First-principles data

- Co4IrPtCu4Al6 in Fmm2: r2SCAN average DOS within approximately ±0.4 eV of the Fermi level 0.484 states/eV per atom